Calculated properties

triclinic FGaO₄S (P-1) / r²SCAN with spin–orbit coupling / band gap Eg including spin-orbit coupling (r2SCAN): 5.28 eV
triclinic C₁₅H₁₁Cl₂NO₄ (P-1) / r²SCAN with spin–orbit coupling / band gap Eg including spin-orbit coupling (r2SCAN): 1.94 eV
monoclinic AcBrO₄W (C2/m) / r²SCAN with spin–orbit coupling / band gap Eg including spin-orbit coupling (r2SCAN): 3.25 eV
C14H13NO2 (P-1) / r²SCAN with spin–orbit coupling / band gap Eg including spin-orbit coupling (r2SCAN): 2.37 eV
trigonal Cs₃F₉Hg₂Pb (P-3m1) / r²SCAN with spin–orbit coupling / band gap Eg including spin-orbit coupling (r2SCAN): 1.66 eV
triclinic C₁₀H₁₆F₆N₁₀O₂Si (P-1) / r²SCAN with spin–orbit coupling / band gap Eg including spin-orbit coupling (r2SCAN): 3.76 eV
K2Bi2SnS6 (C2/m) / r²SCAN with spin–orbit coupling / band gap Eg including spin-orbit coupling (r2SCAN): 1.38 eV
orthorhombic CsMoO₆P (Fddd) / r²SCAN with spin–orbit coupling / band gap Eg including spin-orbit coupling (r2SCAN): 3.12 eV
tetragonal AuCl₃Cs perovskite / r²SCAN with spin–orbit coupling / band gap Eg including spin-orbit coupling (r2SCAN): 0.53 eV
rhombohedral Cs₃F₃O₃Te (R3) / r²SCAN with spin–orbit coupling / band gap Eg including spin-orbit coupling (r2SCAN): 3.66 eV
Al₂Cd₃O₁₂Si₃ garnet / r²SCAN with spin–orbit coupling / band gap Eg including spin-orbit coupling (r2SCAN): 3.88 eV
orthorhombic Ga₂S₂Se (Imm2) / r²SCAN with spin–orbit coupling / band gap Eg including spin-orbit coupling (r2SCAN): 1.12 eV
orthorhombic F₂S₃SnSr₂ (Pnma) / r²SCAN with spin–orbit coupling / band gap Eg including spin-orbit coupling (r2SCAN): 2.52 eV; vs experiment: F2S3SnSr2 (orthorhombic): band gap = 3.06 eV
KZnP (P63/mmc) / r²SCAN with spin–orbit coupling / band gap Eg including spin-orbit coupling (r2SCAN): 1.33 eV
rhombohedral Bi₄Po₃S₃ (R3m) / r²SCAN with spin–orbit coupling / band gap Eg including spin-orbit coupling (r2SCAN): 0.00 eV
K2Zn3O4 (C2/c) / r²SCAN with spin–orbit coupling / band gap Eg including spin-orbit coupling (r2SCAN): 1.98 eV
cubic Cl₆Fr₂GaIn (Fm-3m) / r²SCAN with spin–orbit coupling / band gap Eg including spin-orbit coupling (r2SCAN): 1.94 eV
SrTeSe3 (Pnma) / r²SCAN with spin–orbit coupling / band gap Eg including spin-orbit coupling (r2SCAN): 0.12 eV
triclinic C₁₃H₁₂Br₂N₄OPb (P-1) / r²SCAN with spin–orbit coupling / band gap Eg including spin-orbit coupling (r2SCAN): 2.27 eV
orthorhombic AuNaO₄Pd (Imma) / r²SCAN with spin–orbit coupling / band gap Eg including spin-orbit coupling (r2SCAN): 0.22 eV
tetragonal Ca₂MgNP (P4/mmm) / r²SCAN with spin–orbit coupling / band gap Eg including spin-orbit coupling (r2SCAN): 0.06 eV
monoclinic ClIn₅Se₅ (P2₁/m) / r²SCAN with spin–orbit coupling / band gap Eg including spin-orbit coupling (r2SCAN): 1.07 eV
tetragonal Cd₂OS (I-42d) / r²SCAN with spin–orbit coupling / band gap Eg including spin-orbit coupling (r2SCAN): 0.65 eV
Ca6N3I2Cl (P-3m1) / r²SCAN with spin–orbit coupling / band gap Eg including spin-orbit coupling (r2SCAN): 2.53 eV